Calculated properties

## InB2NAsP [Pm]
r2SCAN results
me*: 0.20 m₀

## C26H26S2 [P-1]
LDA results
remark: doubtful
me*: 3.24 m₀

## orthorhombic Ca2MgSe3 [Immm, orthorhombic]
r2SCAN results
remark: doubtful
me*: 0.42 m₀

## monoclinic Ba2Pd2S3Se [C2, monoclinic]
HLE16 results
me*: 0.74 m₀